At the HSE level, GeSb3 [R-3m] (remark: doubtful) shows a N(E) within ~0.4 eV of EF of 0.339 states/eV per atom and a mixing enthalpy (reference states: Sb and Ge, both in space group R3̄m) of 35.51 meV atom⁻¹.